Task: estimate the HSE06 on r²SCAN+rVV10 geometries result for a freestanding (010)-oriented ZrO2 thin film 6 cation layers thick, cut from the ferroelectric orthorhombic Pca2_1 phase (polarization along c, H2O adsorbed on both sides, 4 per side per 27 Å² surface cell) (remark: this method missed its lab check; some molecules are loosely bound and turn easily; sensitive to the arrangement of H; the k-mesh can miss a band edge).
Answer: ionisation energy (from the bulk band edge, mean of both faces) 8.68 eV